Simulation summary

Q: What does DFT-r2SCAN give for AlInP2 (aluminum indium phosphide) [P-4m2] (remark: a coarse k-mesh leaves it low)?
A: The electronic permittivity is 8.2.

As measured, InSb (F-43m) has an electronic permittivity of 15.9.
Task: estimate the DFT-HSE06 result for indium antimonide (InSb) [F-43m] (remark: a coarse k-mesh leaves it low).
Answer: electronic permittivity 11.9

Q: What does DFT-r2SCAN give for magnesium silicon arsenide (MgSiAs2) [I-42d] (remark: a coarse k-mesh leaves it low)?
A: The electronic permittivity is 8.3.

Experimentally, GaSe (P-6m2) has an electronic permittivity of 7.3 (ε, single crystal, in the basal plane, 298 K, near 1 um, interference fringes).
Q: What does DFT-r2SCAN give for gallium selenide (GaSe) [P-6m2] (remark: a coarse k-mesh leaves it low)?
A: The electronic permittivity is 7.3.

When PbSe (Fm-3m) is measured, the electronic permittivity is 25.2 (NaCl type, 77 K).
Task: estimate the DFT-r2SCAN result for lead selenide (PbSe) [Fm-3m] (remark: a coarse k-mesh leaves it low).
Answer: electronic permittivity 16.5

Task: estimate the DFT-r2SCAN result for tungsten diselenide (WSe2) [P63/mmc] (remark: a coarse k-mesh leaves it low).
Answer: electronic permittivity 14.4

Experiment gives MgO (Fm-3m) an electronic permittivity of 2.95 (NaCl type, infrared reflectivity oscillator fit).
Task: estimate the DFT-r2SCAN result for MgO [Fm-3m] (remark: a coarse k-mesh leaves it low).
Answer: electronic permittivity 3.0

Experiment gives AgInSe2 (I-42d) an electronic permittivity of 7.2 (298 K).
Q: What does DFT-r2SCAN give for silver indium selenide (AgInSe2) [I-42d] (remark: a coarse k-mesh leaves it low)?
A: The electronic permittivity is 7.8.

Q: What does DFT-r2SCAN give for ZnGeN2 [Pna21] (remark: a coarse k-mesh leaves it low)?
A: The electronic permittivity is 5.4.

As measured, AgInTe2 (I-42d) has an electronic permittivity of 6.48 (300 K, E perpendicular to [111]).
Task: estimate the DFT-r2SCAN result for AgInTe2 [I-42d] (remark: a coarse k-mesh leaves it low).
Answer: electronic permittivity 8.9